Compound, Symmetry, System, Method, Remark, Result
InGaAsBi, "R3m, No. 160", -, HSEsol, -, calculated band gap 0.00 eV
Ga₂Al₅As₅Sb₂, "Cm, No. 8", "substitutional zinc on the aluminum site (site 1 of 5), 1 in 15", r2SCAN, doubtful, substitutional energy 0.62 eV
Hf₂ZrCN₂, "P-3m1, No. 164", "neutral oxygen at an interstitial site, 24-atom cell", PBEsol, -, DOS within ~0.4 eV of E_F 0.193 states/eV per atom
HfZrSn₂Se₈, -, two-dimensional crystal, HSE06, doubtful: it includes the strain energy of another functional's geometry, mixing energy relative to isostructural ZrSnSe₄ and HfSnSe₄ sheets 0.166 meV atom⁻¹